Computed values

Calculations on Ni2CoTiGe4 in Pm with WC yield an atomic volume of 14.0 Å3/atom.